| compound | system | functional | remark | result |
|---|---|---|---|---|
| OSG (SiCOH) with one methyl group per three Si atoms (modeled as Si30C10O55H30) | reaction Si-O + HBr → Si-Br + H-O of one molecule with one Si-O bond, breaking one 1.62 Å bond, chosen for its low saddle-point energy, between an attacked Si with 4 O ligands and a leaving O linking 2 Si at an angle of 122° | transition-state theory on r2SCAN+rVV10 | not checked against measurements; the glass is a bond-switching model; rough, as the saddle's unstable mode wasn't resolved; the attacked bond doesn't fully break; no tunnelling or back reaction | lg A at 25 °C (prefactor A in s⁻¹, incl. ZPVE contribution) 11.3; log10 of the first-order rate constant in s⁻¹ at 400 °C for a molecule adjacent to the bond 3.2; log10 of the rate in s⁻¹, normalized per bond, at the equilibrium gas loading for 1 bar and 400 °C -0.6; lg A at 400 °C (prefactor A in s⁻¹, incl. ZPVE contribution) 11.4; log10 of the first-order rate constant in s⁻¹ at 900 °C for a molecule adjacent to the bond 6.7; log10 of the rate in s⁻¹, normalized per bond, at the equilibrium gas loading for 1 bar and 900 °C 1.9 |
| hydrogenated amorphous carbon (a-C:H) with 36% H (modelled as C96H54) | reaction C-C + HBr → C-Br + H-C of one molecule with one C-C bond, at one 1.57 Å bond picked as typical, with the attacked C bonded to 1 H and 3 C, and the leaving C to 4 C at angles of 98°, 104° and 121° to the bond | transition-state theory on r2SCAN+rVV10 | not checked against measurements; the glass is a bond-switching model; the highest of 2 saddles; rough, as the saddle's unstable mode wasn't resolved; the product is barely a minimum; no tunnelling or back reaction | lg A at 900 °C (prefactor A in s⁻¹, incl. ZPVE contribution) 11.8 |
| As2Se3 with an amorphous structure | reaction Se-Se + H2 → Se-H + H-Se of one molecule with one Se-Se bond, at one typical 2.37 Å bond, attacked Se bonded to 1 Se and 1 As, leaving Se bonded to 1 Se and 1 As at 101° to the bond | transition-state theory on r2SCAN+rVV10 | not checked against measurements; a learned potential made the glass; other bonds change too; no tunnelling or back reaction | lg A at 900 °C (prefactor A in s⁻¹, incl. ZPVE contribution) 11.6 |
| La2Si2O7 with an amorphous structure | reaction Si-O + HF → Si-F + H-O of one molecule with one Si-O bond, attack at Si 4-fold coordinated by O, leaving O linked to 1 Si and 2 La at 96° and 108° to the reacting bond, one 1.64 Å bond chosen for low product energy | transition-state theory on r2SCAN+rVV10 | not checked against measurements; a learned potential made the glass; other bonds change too; the highest of 2 saddles; includes the molecule's move from another atom, where it may react more easily; rough, as the saddle's unstable mode wasn't resolved; a higher saddle may lie on the way; no tunnelling or back reaction | lg A at 25 °C (prefactor A in s⁻¹, incl. ZPVE contribution) 11.2; lg A at 400 °C (prefactor A in s⁻¹, incl. ZPVE contribution) 11.8; lg A at 900 °C (prefactor A in s⁻¹, incl. ZPVE contribution) 12.0 |
| amorphous SiOₓ with x = 1.75 (modelled as Si40O70) | reaction Si-Si + NH3 → Si-NH2 + H-Si of one molecule with one Si-Si bond, at one 2.32 Å bond picked as typical, with the attacked Si bonded to 3 O and 1 Si, and the leaving Si to 2 O and 2 Si at angles of 106°, 106° and 117° to the bond | transition-state theory on r2SCAN+rVV10 | not checked against measurements; the glass is a bond-switching model; other bonds change too; includes the molecule's move from another atom, where it may react more easily; the search may have missed a lower form; no tunnelling or back reaction | lg A at 25 °C (prefactor A in s⁻¹, incl. ZPVE contribution) 14.2; log10 of the first-order rate constant in s⁻¹ at 400 °C for a molecule adjacent to the bond -8.9; lg A at 400 °C (prefactor A in s⁻¹, incl. ZPVE contribution) 13.3; log10 of the first-order rate constant in s⁻¹ at 900 °C for a molecule adjacent to the bond 0.3; lg A at 900 °C (prefactor A in s⁻¹, incl. ZPVE contribution) 13.0 |
| Si2N2O with an amorphous structure | reaction Si-O + H2S → Si-SH + H-O of one molecule with one Si-O bond, at one Si–O–Si bridge of 120° chosen for a low-energy transition state and product, scissile bond 1.63 Å, 3 O and 1 N around the attacked Si, 2 Si around the leaving O | transition-state theory on r2SCAN+rVV10 | not checked against measurements; a learned potential made the glass; the attacked bond doesn't fully break; no tunnelling or back reaction | lg A at 900 °C (prefactor A in s⁻¹, incl. ZPVE contribution) 13.0 |
| GeSe with an amorphous structure | reaction Ge-Ge + H2S → Ge-SH + H-Ge of one molecule with one Ge-Ge bond, local geometry of one site picked for a low-lying saddle point: 2.59 Å bond from the attacked Ge (bound to 3 Se, 1 Ge) to the leaving Ge (bound to 2 Se, 2 Ge, angles to the bond 95°, 100° and 168°) | transition-state theory on r2SCAN+rVV10 | not checked against measurements; a learned potential made the glass; other bonds change too; a higher saddle may lie on the way; no tunnelling or back reaction | lg A at 900 °C (prefactor A in s⁻¹, incl. ZPVE contribution) 12.7 |
| MgAl2O4 with an amorphous structure | reaction Al-O + HF → Al-F + H-O of one molecule with one Al-O bond, one scissile bond (1.76 Å, chosen for a low TS), attacked Al center bound to 4 O, leaving-group O to 2 Al and 1 Mg at 109° and 151° to the scissile bond | transition-state theory on r2SCAN+rVV10 | not checked against measurements; a learned potential made the glass; other bonds change too; includes the molecule's move from another atom, where it may react more easily; rough, as the saddle's unstable mode wasn't resolved; the attacked bond doesn't fully break; a higher saddle may lie on the way; no tunnelling or back reaction | lg A at 25 °C (prefactor A in s⁻¹, incl. ZPVE contribution) 12.5; lg A at 400 °C (prefactor A in s⁻¹, incl. ZPVE contribution) 12.6; lg A at 900 °C (prefactor A in s⁻¹, incl. ZPVE contribution) 12.6 |
| HfAl2O5 with an amorphous structure | reaction Al-O + H2 → Al-H + H-O of one molecule with one Al-O bond, breaking one 1.66 Å bond, chosen for its low saddle-point energy, between an attacked Al with 4 O ligands and a leaving O linking 2 Al at an angle of 139° | transition-state theory on r2SCAN+rVV10 | not checked against measurements; a learned potential made the glass; other bonds change too; the attacked bond doesn't fully break; no tunnelling or back reaction | lg A at 25 °C (prefactor A in s⁻¹, incl. ZPVE contribution) 11.5; lg A at 400 °C (prefactor A in s⁻¹, incl. ZPVE contribution) 12.0; lg A at 900 °C (prefactor A in s⁻¹, incl. ZPVE contribution) 12.0 |
| porous organosilicate glass (SiCOH) with a CH3:Si ratio of 2:3 (Si27C18O45H54 model) | reaction Si-CH3 + CH3OH → Si-OCH3 + CH4 of one molecule with one Si-CH3 bond, attack at the Si of one SiO3C1 unit, 1.84 Å bond taken as typical, leaving C attached to 3 H and 1 Si at 111°, 111° and 111° to this bond | transition-state theory on r2SCAN+rVV10 | not checked against measurements; the glass is a bond-switching model; no tunnelling or back reaction | lg A at 900 °C (prefactor A in s⁻¹, incl. ZPVE contribution) 12.0 |
| BPSG with an atomic ratio B:P:Si = 3:2:14 (modeled as Si28B6P4O75) | reaction P-O + HBr → P-Br + H-O of one molecule with one P-O bond, single representative site, bond length 1.56 Å, bond angle 138° at the leaving O, nearest neighbors 4 O for the attacked P and 1 P and 1 Si for the leaving O | transition-state theory on r2SCAN+rVV10 | not checked against measurements; the glass is a bond-switching model; rough, as the saddle's unstable mode wasn't resolved; no tunnelling or back reaction | lg A at 25 °C (prefactor A in s⁻¹, incl. ZPVE contribution) 11.3; lg A at 400 °C (prefactor A in s⁻¹, incl. ZPVE contribution) 11.9; lg A at 900 °C (prefactor A in s⁻¹, incl. ZPVE contribution) 12.0 |
| Zr2Al2O7 with an amorphous structure | reaction Zr-O + H2 → Zr-H + H-O of one molecule with one Zr-O bond, one typical reaction site, bond length 2.21 Å, first shell of the attacked Zr: 7 O, of the leaving O: 2 Al and 1 Zr at 97° and 139° to the bond | transition-state theory on r2SCAN+rVV10 | not checked against measurements; a learned potential made the glass; includes the molecule's move from another atom, where it may react more easily; rough, as the saddle's unstable mode wasn't resolved; the attacked bond doesn't fully break; a higher saddle may lie on the way; no tunnelling or back reaction | lg A at 25 °C (prefactor A in s⁻¹, incl. ZPVE contribution) 12.4; lg A at 400 °C (prefactor A in s⁻¹, incl. ZPVE contribution) 12.4; lg A at 900 °C (prefactor A in s⁻¹, incl. ZPVE contribution) 12.3 |